[r²SCAN+rVV10] Mo₆BaTe₃S₃ [#174]: number of 5p electrons per barium atom in filled states = 6.0, occupied Ba 5p band center relative to the Fermi level = -14.35 eV, number of 4d electrons per molybdenum atom in filled states = 5.2, occupied Mo 4d band center relative to the Fermi level = -3.19 eV, number of 5s electrons per tellurium atom in filled states = 1.8, occupied Te 5s band center relative to the Fermi level = -12.01 eV
[DFT-r2SCAN] Ca3AuGe3 [C2/m]: number of 5d electrons per gold atom in filled states = 9.7, occupied Au 5d band center relative to the Fermi level = -5.04 eV, number of 4s electrons per germanium atom in filled states = 1.6, occupied Ge 4s band center relative to the Fermi level = -8.50 eV, number of 4p electrons per germanium atom in filled states = 3.6, occupied Ge 4p band center relative to the Fermi level = -2.44 eV
[DFT-r2SCAN] YGeF₇ [#4]: number of 2p electrons per fluorine atom in filled states = 5.6, occupied F 2p band center relative to the valence band maximum = -1.75 eV
[DFT-r2SCAN] OsSr₂H₆ [#225]: number of 5d electrons per osmium atom in filled states = 7.6, occupied Os 5d band center relative to the valence band maximum = -1.00 eV, number of 1s electrons per hydrogen atom in filled states = 1.4, occupied H 1s band center relative to the valence band maximum = -3.15 eV
[r²SCAN+U] Ni2CoMn3(PO4)6 [P1]: number of 3p electrons per phosphorus atom in filled states = 1.0, occupied P 3p band center relative to the valence band maximum = -6.13 eV, number of 2p electrons per oxygen atom in filled states = 5.1, occupied O 2p band center relative to the valence band maximum = -3.97 eV
[DFT-r2SCAN] Ba2Pd4AlSn [P-3m1]: number of 5p electrons per barium atom in filled states = 6.0, occupied Ba 5p band center relative to the Fermi level = -13.84 eV, number of 4d electrons per palladium atom in filled states = 9.5, occupied Pd 4d band center relative to the Fermi level = -3.01 eV, number of 3p electrons per aluminum atom in filled states = 2.3, occupied Al 3p band center relative to the Fermi level = -2.51 eV
[DFT-r2SCAN] Al₂CoY [#65]: number of 4d electrons per yttrium atom in filled states = 2.1, occupied Y 4d band center relative to the Fermi level = -2.14 eV, number of 3d electrons per cobalt atom in filled states = 8.0, occupied Co 3d band center relative to the Fermi level = -1.88 eV, number of 3p electrons per aluminum atom in filled states = 2.3, occupied Al 3p band center relative to the Fermi level = -2.74 eV
[DFT-r2SCAN] CaMg5Au2 [Immm]: number of 5d electrons per gold atom in filled states = 9.8, occupied Au 5d band center relative to the Fermi level = -5.16 eV
[DFT-r2SCAN] YbP₅O₁₄ [#15]: number of 2p electrons per oxygen atom in filled states = 4.9, occupied O 2p band center relative to the valence band maximum = -3.26 eV
[DFT-r2SCAN] In₂Pt₂Y [#164]: number of 5p electrons per indium atom in filled states = 2.1, occupied In 5p band center relative to the Fermi level = -3.23 eV
[DFT-r2SCAN] Mn3Pd12Au [P4/mmm]: number of 3d electrons per manganese atom in filled states = 5.4, occupied Mn 3d band center relative to the Fermi level = -2.88 eV, number of 4d electrons per palladium atom in filled states = 9.4, occupied Pd 4d band center relative to the Fermi level = -2.59 eV, number of 5d electrons per gold atom in filled states = 9.7, occupied Au 5d band center relative to the Fermi level = -4.12 eV
[r²SCAN+rVV10] C₁₃H₁₁ClN₂O₇ [#2]: number of 2p electrons per carbon atom in filled states = 2.7, occupied C 2p band center relative to the valence band maximum = -4.47 eV, number of 1s electrons per hydrogen atom in filled states = 0.7, occupied H 1s band center relative to the valence band maximum = -5.27 eV, number of 2p electrons per oxygen atom in filled states = 4.6, occupied O 2p band center relative to the valence band maximum = -2.67 eV
[DFT-r2SCAN] GaAu₁₄Ag [#38]: number of 4d electrons per silver atom in filled states = 9.8, occupied Ag 4d band center relative to the Fermi level = -4.89 eV, number of 5d electrons per gold atom in filled states = 9.8, occupied Au 5d band center relative to the Fermi level = -4.36 eV, number of 4s electrons per gallium atom in filled states = 1.5, occupied Ga 4s band center relative to the Fermi level = -6.41 eV
[r²SCAN+rVV10] Tl2NpPuS4 [P2/m]: number of 6s electrons per thallium atom in filled states = 1.9, occupied Tl 6s band center relative to the valence band maximum = -5.30 eV, number of 6p electrons per thallium atom in filled states = 0.9, number of 6d electrons per neptunium atom in filled states = 1.9, number of 5f electrons per neptunium atom in filled states = 4.2, occupied Np 5f band center relative to the valence band maximum = -0.76 eV
[r²SCAN+rVV10] C₂H₆K₃O₈P [#2]: number of 3p electrons per phosphorus atom in filled states = 1.1, occupied P 3p band center relative to the valence band maximum = -4.35 eV, number of 2p electrons per oxygen atom in filled states = 5.0, occupied O 2p band center relative to the valence band maximum = -2.53 eV
[r²SCAN+U] V₃MgO₆ [#1]: number of 3d electrons per vanadium atom in filled states = 3.1, occupied V 3d band center relative to the valence band maximum = -3.16 eV, number of 2p electrons per oxygen atom in filled states = 5.0, occupied O 2p band center relative to the valence band maximum = -4.73 eV
[DFT-r2SCAN] Sr2Zn5Al3 [P-4m2]: number of 3d electrons per zinc atom in filled states = 10, occupied Zn 3d band center relative to the Fermi level = -7.39 eV, number of 3p electrons per aluminum atom in filled states = 2.8, occupied Al 3p band center relative to the Fermi level = -2.63 eV
[DFT-r2SCAN] RuFeYP₂ [#119]: number of 4d electrons per yttrium atom in filled states = 2.2, occupied Y 4d band center relative to the Fermi level = -3.43 eV, number of 3d electrons per iron atom in filled states = 7.1, occupied Fe 3d band center relative to the Fermi level = -1.89 eV, number of 4d electrons per ruthenium atom in filled states = 7.5, occupied Ru 4d band center relative to the Fermi level = -3.54 eV
[r²SCAN+rVV10] C₁₄H₂₆Cl₄Hg₂N₂O₄P₂S₂ [#2]: number of 3p electrons per sulfur atom in filled states = 4.5, occupied S 3p band center relative to the valence band maximum = -2.72 eV, number of 3p electrons per chlorine atom in filled states = 5.6, occupied Cl 3p band center relative to the valence band maximum = -2.15 eV
[DFT-r2SCAN] Os₂GdCP [#63]: number of 5d electrons per gadolinium atom in filled states = 2.2, number of 4f electrons per gadolinium atom in filled states = 7.1, occupied Gd 4f band center relative to the Fermi level = -5.21 eV, number of 5d electrons per osmium atom in filled states = 6.7, occupied Os 5d band center relative to the Fermi level = -3.60 eV, number of 2p electrons per carbon atom in filled states = 3.1
[DFT-r2SCAN] Pt₂VMg [#123]: number of 3d electrons per vanadium atom in filled states = 3.8, occupied V 3d band center relative to the Fermi level = -1.95 eV, number of 5d electrons per platinum atom in filled states = 9.1, occupied Pt 5d band center relative to the Fermi level = -3.86 eV
[DFT-r2SCAN] RhV₃ [#63]: number of 3d electrons per vanadium atom in filled states = 3.9, occupied V 3d band center relative to the Fermi level = -1.89 eV, number of 4d electrons per rhodium atom in filled states = 8.2, occupied Rh 4d band center relative to the Fermi level = -3.98 eV
[DFT-r2SCAN] CdZn(SCN)4 [I-4]: number of 2p electrons per nitrogen atom in filled states = 3.8, occupied N 2p band center relative to the valence band maximum = -3.54 eV, number of 3p electrons per sulfur atom in filled states = 4.3, occupied S 3p band center relative to the valence band maximum = -1.95 eV
[r²SCAN+rVV10] C₈H₂₄O₄P₂S [#137]: number of 2p electrons per carbon atom in filled states = 3.5, occupied C 2p band center relative to the valence band maximum = -5.45 eV, number of 1s electrons per hydrogen atom in filled states = 0.6, occupied H 1s band center relative to the valence band maximum = -5.68 eV, number of 3p electrons per phosphorus atom in filled states = 1.8, occupied P 3p band center relative to the valence band maximum = -5.13 eV
[r²SCAN+rVV10] Tl2TeI4Cl2 [C2/m]: number of 6s electrons per thallium atom in filled states = 2.0, occupied Tl 6s band center relative to the valence band maximum = -4.10 eV, number of 6p electrons per thallium atom in filled states = 0.8, number of 5s electrons per tellurium atom in filled states = 2.0, occupied Te 5s band center relative to the valence band maximum = -11.01 eV, number of 5p electrons per tellurium atom in filled states = 3.0
[DFT-r2SCAN] TlCsO₂ [#166]: number of 5p electrons per cesium atom in filled states = 5.9, occupied Cs 5p band center relative to the valence band maximum = -7.72 eV, number of 6s electrons per thallium atom in filled states = 0.9, occupied Tl 6s band center relative to the valence band maximum = -4.60 eV, number of 6p electrons per thallium atom in filled states = 0.8, occupied Tl 6p band center relative to the valence band maximum = -2.14 eV
[r²SCAN+rVV10] LuHCl₂ [#194]: number of 5d electrons per lutetium atom in filled states = 1.9, number of 4f electrons per lutetium atom in filled states = 14, occupied Lu 4f band center relative to the valence band maximum = -3.24 eV, number of 1s electrons per hydrogen atom in filled states = 1.2, occupied H 1s band center relative to the valence band maximum = -2.57 eV, number of 3p electrons per chlorine atom in filled states = 5.3
[DFT-r2SCAN] Zn₂Cu₂Eu₃P₄ [#164]: number of 5d electrons per europium atom in filled states = 1.7, number of 4f electrons per europium atom in filled states = 6.8, occupied Eu 4f band center relative to the Fermi level = -0.34 eV, number of 3d electrons per copper atom in filled states = 9.7, occupied Cu 3d band center relative to the Fermi level = -3.56 eV, number of 3d electrons per zinc atom in filled states = 10
[r²SCAN+rVV10] Na2SmTbSe4 [P2/m]: number of 5d electrons per samarium atom in filled states = 1.8, number of 5d electrons per terbium atom in filled states = 1.8, number of 4p electrons per selenium atom in filled states = 4.9, occupied Se 4p band center relative to the valence band maximum = -1.62 eV
[DFT-r2SCAN] Rh₄BaAs₁₂ [#204]: number of 5p electrons per barium atom in filled states = 5.9, occupied Ba 5p band center relative to the Fermi level = -14.48 eV, number of 4d electrons per rhodium atom in filled states = 8.2, occupied Rh 4d band center relative to the Fermi level = -3.79 eV, number of 4s electrons per arsenic atom in filled states = 1.7, occupied As 4s band center relative to the Fermi level = -11.97 eV
[DFT-r2SCAN] Au₃RhCa₄ [#166]: number of 4d electrons per rhodium atom in filled states = 9.0, occupied Rh 4d band center relative to the Fermi level = -1.54 eV, number of 5d electrons per gold atom in filled states = 9.8, occupied Au 5d band center relative to the Fermi level = -4.83 eV
[r²SCAN+U+rVV10] MnAgNaBr₄ [#74]: number of 4d electrons per silver atom in filled states = 9.9, occupied Ag 4d band center relative to the valence band maximum = -1.98 eV, number of 3d electrons per manganese atom in filled states = 5.2, occupied Mn 3d band center relative to the valence band maximum = -3.56 eV, number of 4p electrons per bromine atom in filled states = 5.6, occupied Br 4p band center relative to the valence band maximum = -2.30 eV